Simulation summary

According to collision-limit rate theory on ωB97M-V//ωB97X-D3(BJ), the homogeneous gas reaction in which TiH2Br2 and BH3 swap ligands to yield TiH3Br and BH2Br (remark: not checked against measurements; no saddle was found, and the real rate may be far lower; the pair may be trapped as a complex) has a log10 of an upper bound on the rate constant in cm³ molecule⁻¹ s⁻¹ (100 °C, high-pressure limit) of -24.7, a log10 of an upper bound on the rate constant in cm³ molecule⁻¹ s⁻¹ (200 °C, high-pressure limit) of -21.2, a log10 of an upper bound on the rate constant in cm³ molecule⁻¹ s⁻¹ (300 °C, high-pressure limit) of -19.0 and a log10 of an upper bound on the rate constant in cm³ molecule⁻¹ s⁻¹ (400 °C, high-pressure limit) of -17.4.

According to collision-limit rate theory on ωB97M-V//ωB97X-D3(BJ), the gas-phase proton-transfer reaction Sc(CH3O)Cl2 + CH3OH → Sc(CH3O)2Cl + HCl (remark: this method missed its lab check on rates; no saddle was found, and the real rate may be far lower; the pair may be trapped as a complex) has a log10 of an upper bound on the rate constant in cm³ molecule⁻¹ s⁻¹ (100 °C, high-pressure limit) of -14.0, a log10 of an upper bound on the rate constant in cm³ molecule⁻¹ s⁻¹ (200 °C, high-pressure limit) of -13.1, a log10 of an upper bound on the rate constant in cm³ molecule⁻¹ s⁻¹ (300 °C, high-pressure limit) of -12.6 and a log10 of an upper bound on the rate constant in cm³ molecule⁻¹ s⁻¹ (400 °C, high-pressure limit) of -12.2.

According to collision-limit rate theory on PBE0-D3(BJ)//ωB97X-D3(BJ), the homogeneous gas reaction in which NbH2Cl3 and BH3 swap ligands to yield NbH3Cl2 and BH2Cl (remark: not checked against measurements; no saddle was found, and the real rate may be far lower; the pair may be trapped as a complex) has a log10 of an upper bound on the rate constant in cm³ molecule⁻¹ s⁻¹ (100 °C, high-pressure limit) of -13.0, a log10 of an upper bound on the rate constant in cm³ molecule⁻¹ s⁻¹ (200 °C, high-pressure limit) of -12.1, a log10 of an upper bound on the rate constant in cm³ molecule⁻¹ s⁻¹ (300 °C, high-pressure limit) of -11.5 and a log10 of an upper bound on the rate constant in cm³ molecule⁻¹ s⁻¹ (400 °C, high-pressure limit) of -11.0.

At the collision-limit rate theory on ωB97M-V//ωB97X-D3(BJ) level, the gas-phase ligand exchange ZnCl2 + Al(N(CH3)2)3 → Zn(N(CH3)2)Cl + Al(N(CH3)2)2Cl (remark: not checked against measurements; no saddle was found, and the real rate may be far lower; the pair may be trapped as a complex) shows a log10 of an upper bound on the rate constant in cm³ molecule⁻¹ s⁻¹ (100 °C, high-pressure limit) of -12.3, a log10 of an upper bound on the rate constant in cm³ molecule⁻¹ s⁻¹ (200 °C, high-pressure limit) of -11.2, a log10 of an upper bound on the rate constant in cm³ molecule⁻¹ s⁻¹ (300 °C, high-pressure limit) of -10.6 and a log10 of an upper bound on the rate constant in cm³ molecule⁻¹ s⁻¹ (400 °C, high-pressure limit) of -10.2.